wurtzite-structure Al0.67Sc0.33N with 8.33% of its cation sites occupied by Ga, (0001) film at -3% biaxial strain, one quasi-random Al28Sc16Ga4N48 cell | DFT (LDA) (remark: the same calculation in r2SCAN+rVV10 missed its lab check) | electronic dielectric constant in the basal plane: 5.44 | high-frequency relative permittivity ε∞ along c: 5.67
clean AlN(0001)-2×2 with Al adatoms, reaction H2(g) → H* + H* (dissociative adsorption; H goes to the Al rest atom and H to the Al adatom) at an adatom and the nearest rest atom (bare Al and bare Al), 1.00 nm² cell | r²SCAN+rVV10 (remark: its k-points omit Γ, so the gap may be too wide) | highest occupied level of the slab relative to the vacuum level before the reaction: -4.51 eV | vacuum-referenced LUMO level of the slab prior to the reaction: -3.00 eV
a Si vacancy with added 4 H near the interface of SiO2 on the polar faces of 4H-SiC, 3.2 Å into the 4H-SiC from interface 1, the Si face, (0001), of 4H-SiC against SiO2 | DFT (r2SCAN) (remark: one site in one model; the defect moves or rebonds away from this site; not checked against measurements) | binding energy (positive if bound) relative to 4 separate atoms of interstitial H 7.0 Å into the 4H-SiC (Fermi level at the VBM of 4H-SiC): 8.45 eV
CH3CNHCH adsorbed on Ir(111) | RPBE//rev-vdW-DF2 (remark: the same calculation in rev-vdW-DF2 missed its lab check) | formation energy taking CH4(g), NH3(g) and H2(g) as reference states: 3.44 eV
the reaction MoOCl2* → MoCl2* + O* on Mo/N-terminated β-Mo2N(001) | r²SCAN+rVV10//rev-vdW-DF2 (remark: the same calculation in rev-vdW-DF2 missed its lab check) | transition-state energy relative to the adsorbed reactant: 1.05 eV
bare W(110), surface W atom (bonded to 10 W, and to C of the adsorbate; level with the adsorbate-free surface's top heavy atom) beside intact adsorbed acetic acid, coverage 0.88 per nm² | r²SCAN+rVV10 (remark: at best metastable, as a reacted form is lower) | shortest W–W bond length: 2.69 Å | W-W bond length (max): 3.33 Å | surface–adsorbate W–C bond length: 2.20 Å
amorphous SiO2 with 4.1×10¹⁴ OH/cm², reaction [C7H17NO2Si]H* + Hf(NMe2)4 → [C7H17NO2Si]Hf(NMe2)3* + HNMe2 (Hf(NMe2)4 = tetrakis(dimethylamido)hafnium) at a full inhibitor layer of (3-aminopropyl)triethoxysilane (bound by APTES + H* → SiC7H18NO2* + C2H6O; 1.4 per nm²), 1.45 nm² cell | rev-vdW-DF2//r²SCAN+rVV10 (remark: not checked against measurements; one patch of a glass that a learned potential made; the slab has a lower form) | ΔE_rxn (separated reactants → adsorbed products): -0.91 eV | reaction energy between isolated reactants and isolated products: -0.21 eV
B1 MgO, Cl interstitial defect | hybrid DFT (HSE06) (remark: a lower state may be missing; a further charge may be stable; this method missed its lab check) | lowest stable charge state q: -1 e
vacancy on the Ge site of free-standing puckered single-layer GeS | r²SCAN+rVV10 (remark: the carrier is lower when delocalised; an unsure charge correction; such values missed their lab check) | (+/2+) double donor level above the valence band: -1.08 eV | (+/2+) double donor level below the conduction band: 3.06 eV | defect level ε(+2/+1) with respect to the vacuum level: -6.42 eV
the gas-phase dissociation HfCp2(NH2)2⁺ → HfCp2(NH2)⁺ + NH2 | ωB97M-V//ωB97X-D3(BJ) (remark: not checked against measurements) | fragmentation energy at 0 K: 1.76 eV
bond scission of adsorbed SiH2Cl that gives SiHCl* and H* on rhodium (211) | rev-vdW-DF2 | breaking Si-H bond distance at the TS: 2.06 Å | absolute value of the transition-state imaginary frequency, frozen slab: 134 1/cm | net atomic Bader charges summed over the adsorbate in the transition state: 0.48 e | ZPE correction to Ea,fwd: -0.02 eV
single gas-phase pair of neutral Rh and Pt atoms, lowest electronic state found, relative to the separate atoms | scalar-relativistic Hartree-Fock (remark: not checked against measurements) | potential energy of interaction with the atoms 0.9 Å apart: 422.6 eV | potential energy of interaction with the atoms 1 Å apart: 255.8 eV